Hf on Si's site near the interface of monoclinic HfO2(001) on amorphous SiO2, 2.6 Å deep in the a-SiO2 layer measured from interface 2, bonded to 4 O / HSE06 (remark: one site in one model; shallow levels aren't counted; includes a wider rearrangement of the stack; its depth differs with its charge) / stable charge with the Fermi level at the VBM of monoclinic HfO2: 2 e / stable charge with the Fermi level at the CBM of monoclinic HfO2: 0.00 e